DFT results

N diffusion along the Σ17 (410)[001] symmetric tilt grain boundary in fcc Cu / DFT (r2SCAN) (remark: this method missed its lab check) / segregation energy from its most stable site in bulk Cu (negative if bound) -1.07 eV